Computed values

## 1T-PtSe2 (P-3m1)
r2SCAN+rVV10 results
B/G ratio: 1.50
vl: 3.06 km/s
sound velocity vT (shear mode): 1.82 km/s
vm: 2.01 km/s
Debye temperature (ΘD): 216 K
minimum lattice thermal conductivity: 0.49 W/m·K

## C₂₄H₂₂Na₂O₁₂P₄ (P1̄)
r2SCAN+rVV10 results
B/G ratio: 2.74
vl: 4.84 km/s
sound velocity vT (shear mode): 2.40 km/s
vm: 2.69 km/s
Debye temperature (ΘD): 376 K
minimum lattice thermal conductivity: 1.2 W/m·K

## O₄PSm (P6₄22)
r2SCAN results
B/G ratio: 1.90
vl: 6.46 km/s
sound velocity vT (shear mode): 3.59 km/s
vm: 4.00 km/s
Debye temperature (ΘD): 483 K
minimum lattice thermal conductivity: 1.2 W/m·K

## lanthanum cobalt rhenium oxide La₅CoRe₃O₁₆ (P1̄)
r2SCAN+U results
B/G ratio: 2.53
vl: 5.36 km/s
sound velocity vT (shear mode): 2.73 km/s
vm: 3.05 km/s
Debye temperature (ΘD): 387 K
minimum lattice thermal conductivity: 1.1 W/m·K